Calculated properties

At the r²SCAN+rVV10 level, W(110) precovered with 0.5 ML O in threefold hollow sites (2×1), with 7.1 F/nm² then adsorbed (surface unit cell of 1.13 nm²) (remark: a rebuilt layer, which a real surface needn't reach) shows a mean Bader charge (added F bonded to 2 W) of -0.68 e and a mean F-W bond length (added F bonded to 2 W) of 2.107 Å. According to r²SCAN+rVV10, hydroxylated bixbyite Y2O3(111), with 3.1 bridging OH per nm², after adsorbing 2.1 HCl per nm² (1.94 nm² cell) (remark: a rebuilt layer, which a real surface needn't reach) has a mean Bader charge (added Cl bonded to 3 Y) of -0.82 e and a mean Cl-Y bond length (added Cl bonded to 3 Y) of 2.918 Å. According to r²SCAN+rVV10, GaN(10-10), with one NH2 on each top Ga and one H on each top N, after replacing 6.1 NH2 per nm² by Cl (0.99 nm² cell) has a mean Bader charge (added Cl bonded to 1 Ga) of -0.61 e and a mean Cl-Ga bond length (added Cl bonded to 1 Ga) of 2.154 Å.